Simulation summary

According to ωB97M-V//ωB97X-D3(BJ), the fragmentation of gaseous BI⁺ to B⁺ and neutral I (remark: not checked against measurements) has an energy change on dissociation at 0 K of 2.32 eV. At the r²SCAN + Landauer transport level, the Σ73 (1 1 12)[1-10] symmetric tilt grain boundary in bcc Ta (remark: this method missed its lab check) shows a RA product of 0.523 fΩ m², a mean probability of electron backscattering at the interface of 48.1 % and a Landauer conductance per unit area of 0.9198 ×10¹⁵ S/m². According to DFT-HSE06, a regular Si-Si bond near the nitrided SiO₂/Si(001) interface (1.2 Å into the Si from interface 1, total charge +1, reaction: Si-H-Si → Si-Si + H on a nearby anion) (remark: one path at one site in one model; not checked against measurements) has a forward reaction barrier of 2.06 eV, an activation energy of the reverse reaction of 1.71 eV and an energy of reaction (final minus initial state) of 0.36 eV. At the r²SCAN-D4//PBE0-D3(BJ) level, the gas-phase reaction Ni(CO)3(PH3) → Ni(CO)2(PH3) + CO (remark: this method missed its lab check) shows a BDE at 298 K of 148.2 kJ mol⁻¹. At the r²SCAN+rVV10 with PBEsol's Born charges and ε∞ level, a (110) superlattice of rock-salt MgO and CaO (2 and 2 cation planes in turn, stress-free, space group Pmmn, pseudocubic axes a ≤ b, single domain at 0 K and fixed strain) (remark: not checked against measurements; r2SCAN+rVV10 misses the rise in permittivity seen in real (Be,Mg)O films) shows a relative permittivity perpendicular to the layers, evaluated between ±1 MV/cm of 11.9, a field-induced out-of-plane polarization at 1 MV/cm of 0.97 μC/cm2 and a stored energy density at an out-of-plane field of 1 MV/cm of 0.48 J/cm³. At the r²SCAN+rVV10 level, polar orthorhombic (Pca21) HfO₂ with Al on 12.5% of the cation sites and compensating vacancies on 3.12% of the O sites (film orientation (001), -2% biaxial strain, Hf₂₈Al₄O₆₂ simulation cell, one quasi-random structure) (remark: a more distorted form of the stress-free polar phase is lower) shows an average Born effective charge of Al of 3.30 e, an average Born effective charge of Hf of 5.11 e and an average Born effective charge of O of -2.52 e. According to transition-state theory on HSE06-D3(BJ)//r²SCAN+rVV10, tricarbonyl(trimethylenemethane)ruthenium adsorbed on a full inhibitor layer of HCOOH (bound by HCOOH + OH* → CHO2* + H2O; 4.1 per nm²) on amorphous SiO2 with 4.1 OH per nm² (1.45 nm² cell, gas at 10 Pa) (remark: not checked against measurements; one patch of a glass that a learned potential made; the slab has a lower form; with estimated vibrations) has a base-10 logarithm of the equilibrium fractional coverage of the intact adsorbate at 250 °C, without reactions of -8.8. According to ωB97X-D3(BJ), gaseous SiBr(OMe)3⁻ (doublet, anion of: bromotrimethoxysilane) (remark: the ion is at best metastable) has a Hirshfeld partial charge on silicon of 0.33 e, a Hirshfeld partial charge on bromine of -0.51 e, a minimum q_Hirshfeld among the OMe ligands of -0.29 e, a highest sum of Hirshfeld atomic charges within one methoxide ligand of -0.27 e, a spin population (Hirshfeld) of the silicon atom of 0.55 and a spin population (Hirshfeld) of the bromine atom of 0.21. At the transition-state theory on rev-vdW-DF2//r²SCAN+rVV10 level, the reaction N-H* + MoF6 → N-MoF5* + HF on AlN(0001), with NH2 on three in four of the top Al atoms and NH3 on the rest (1.00 nm² cell, gas at 10 Pa) (remark: this method missed its lab check on sticking probabilities; a lower path may exist; a proton moves first, over the path's highest saddle; includes a surface proton's move; other bonds change too; the polar slab has an unscreened field) shows a log10 of the net rate per site in s⁻¹ at 150 °C, ignoring competing reactions of -3.8, a log10 of the net rate per site in s⁻¹ at 250 °C, ignoring competing reactions of -3.3, a log10 of the net rate per site in s⁻¹ at 350 °C, ignoring competing reactions of -2.9 and a log10 of the net rate per site in s⁻¹ at 450 °C, ignoring competing reactions of -2.6. At the PBE0-D3(BJ) on r²SCAN+rVV10 geometries level, one triplet O2 molecule in a-Si:H with 10 at.% H (H₁₂Si₁₀₈ model) (remark: not checked against measurements; a learned potential made the glass; the search can miss sites where the gas takes an electron or reacts; for the intact gas, which may also react with the glass; may be too low, as a cell with no path isn't counted; in some cells the gas reacts beyond the saddle, or another electronic state may be lower) shows a barrier to permeation (highest point of the easiest path through the glass, relative to the free gas, median from one cell) of 1.39 eV and a barrier to diffusion (highest point of the easiest path through the glass, relative to the lowest site, median from one cell) of 1.29 eV. At the transition-state theory on RPBE with r²SCAN+rVV10's prefactor level, a single Mo adatom on Cu(110) under 3% of biaxial compression (remark: not checked against measurements; the adatom is metastable, as it's lower once it enters or rearranges the surface; the adatom is partly embedded, or the surface buckles under it) shows a single-path hopping rate in the second most favourable direction at 25 °C of 1.1e-10 s⁻¹, a single-path hopping rate in the second most favourable direction at 100 °C of 4.4e-06 s⁻¹, a single-path hopping rate in the second most favourable direction at 250 °C of 0.75 s⁻¹ and a single-path hopping rate in the second most favourable direction at 400 °C of 600 s⁻¹. According to ωB97X-D3(BJ), gaseous RuH(SiHCl2)(PhEt) (PhEt: ethylbenzene) has a permanent dipole moment of 4.24 D. At the HSE06 + Boltzmann transport with a constant mean free path level, ZrNiSb (space group Pnma) (r2SCAN structure, axes b < a < c) (remark: the same calculation in r2SCAN missed its lab check) shows an ordinary Hall coefficient for B ∥ a and ω_cτ ≪ 1 at 295 K (R_H < 0 for electrons) of 4.99 ×10⁻¹⁰ m³/C, an ordinary R_H at 295 K (H ∥ b, low-field limit, negative if electron-like) of 4.22 ×10⁻¹⁰ m³/C, a low-field ordinary Hall coeff. (295 K, B ∥ c, n-type negative) of 2.12 ×10⁻¹⁰ m³/C and an ordinary R_H at 295 K (low-field limit, directional average, negative if electron-like) of 3.77 ×10⁻¹⁰ m³/C. At the r²SCAN+rVV10 level, the reaction O-H* + SiMe3(NC4H8) → O-SiMe3* + pyrrolidine (first ligand exchange) on hydroxylated α-Al₂O₃(0001) with 15.3 bridging OH/nm² (surface supercell of 1.37 nm²) shows a ΔE_ZPE of the intrinsic activation barrier (adsorbed state → TS) of 0.00 eV, a change in the transition-state energy on including ZPE, versus separated reactants of -0.01 eV, a ZPE contribution to the adsorption energy of the precursor state before reaction of -0.01 eV and a ZPE contribution to the overall reaction energy, with reactants and products both at infinite separation of 0.02 eV. At the r²SCAN+rVV10 level, SiHCl₃ on an otherwise clean Mo(110) surface (molecularly adsorbed at 0.89 per nm²) (remark: this method missed its lab check; at best metastable, as a reacted form is lower in r2SCAN+rVV10) shows an energy of adsorption, negative when adsorption is favorable of -0.75 eV. According to DFT (LDA), a rutile-based superlattice of TiO₂ and GeO₂ layered parallel to the (100) plane (3/1 cation-layer stacking, stress-free P2/m structure, axes of ideal rutile, monodomain, clamped-cell response at 0 K) (remark: the same calculation in r2SCAN+rVV10 missed its lab check; undoped rutile TiO2 comes out much too soft) has a smallest eigenvalue of the static dielectric tensor of 41.0, a principal static dielectric constant ε_2 (ε_1 ≤ ε_2 ≤ ε_3) of 63.6 and a static dielectric constant ε_s (largest principal component) of 180. According to DFT-PBEsol, the H-doped (112̄4)[11̄00] symmetric tilt GB in hcp Ru (Γ = 1/0.65 atoms/nm²) (remark: the same calculation in r2SCAN missed its lab check) has an impurity segregation energy at the preferred site with respect to an interstitial position in bulk Ru (negative = exothermic) of -0.40 eV. According to r²SCAN+SOC + a Boltzmann size-effect model, L10 PtZn (Fuchs–Sondheimer p = 0, no grain-boundary scattering, averaged over orientations) (remark: not checked against measurements; its bulk resistivity comes from a calculation that missed its lab check) has a line resistivity at 295 K (5 nm CD, aspect ratio 1) of 26.0 μΩ cm, a line resistivity at 295 K (10 nm CD, aspect ratio 1) of 15.0 μΩ cm, a line resistivity at 295 K (20 nm CD, aspect ratio 1) of 9.32 μΩ cm and a line resistivity at 295 K (50 nm CD, aspect ratio 1) of 5.84 μΩ cm. At the PBE0-D3(BJ) level, gaseous BH2Br shows a B-H bond length of 1.19 Å and a B-Br bond length of 1.89 Å. At the DD-PBE0 on HSE06 geometries level, V_P-V_In in ZB InP (charge +1, spin 1/2, about Cs symmetry, nucleus: P with 4 In at 2.55 to 2.57 Å, 4.07 Å from the atom with the most spin) shows a Voronoi atomic spin population ρ of 0.043 electrons. At the r²SCAN with a full core hole level, an O atom (neighbours In at 2.11 Å (which has 5 O), In at 2.14 Å (6 O), In at 2.18 Å (6 O), In at 2.31 Å (4 O); 2.59 Å from the defect) at an O vacancy (charge 0; the missing O was bonded to 4 In; nearest metals In at 1.9 Å, In at 2.0 Å, In at 2.6 Å, In at 2.6 Å and In at 3.6 Å) in amorphous In-Ga-Zn oxide (In:Ga:Zn = 3:1:1) (remark: such values missed their lab check; a learned potential made the glass) shows an oxygen K-edge absorption threshold shift ΔE relative to the same atom in the absence of the defect of -0.11 eV and an O K-edge XAS centroid shift vs. the same atom in the defect-free structure of 0.10 eV. At the DFT-PBEsol level, yttrium- and silicon-doped Pca2_1 HfO₂ with the two dopants on 6.25% and 3.12% of the cation sites respectively and 1.56% of the O sites vacant for charge compensation (zero stress, single Hf₂₉Y₂SiO₆₃ SQS cell, homogeneous polarization switching with polar and spacer layers interchanged) (remark: not checked against measurements; includes an atom's hop to another site) shows an energy offset of the reversed-polarization state from the starting state, without dopant migration of 21.4 meV per formula unit and a switched charge density along c divided by two (P_s) of 44.7 μC/cm2. At the ωB97M-V/SMD//B3LYP-D4 level, the first transition state in the aqueous cleavage of the Si-O bond of Si(OSiH3)2(CH3)-OSiH3 (a cluster model of a low-k organosilicate) by H2PO4⁻ (3 further explicit waters, etchant at 1 mol/L, associative path; at this point: Si-O forms) shows a bond order (Wiberg) of the Si–O linkage to the departing fragment of 0.58, an intrinsic atomic orbital partial charge on the central silicon atom of 1.77 e, a q_IAO(leaving O) of -1.00 e and a Si-O WBO (bond being formed) of 0.23. According to r²SCAN+SOC + Boltzmann transport with a constant mean free path, Ba1 Cu2 P4 (space group Fddd, No. 70) (r2SCAN-relaxed structure, a < b < c) (remark: not checked against measurements) has a transverse orbital magnetoresistance ratio averaged over three axes for field times mean free path of 100 T nm of 1.8 %, a transverse orbital magnetoresistance ratio averaged over three axes for field times mean free path of 1000 T nm of 88 %, a longitudinal orbital magnetoresistance Δρ/ρ at Bℓ = 100 T nm, averaged over three axes of 0.24 % and a longitudinal orbital magnetoresistance Δρ/ρ at Bℓ = 1000 T nm, averaged over three axes of 5.8 %.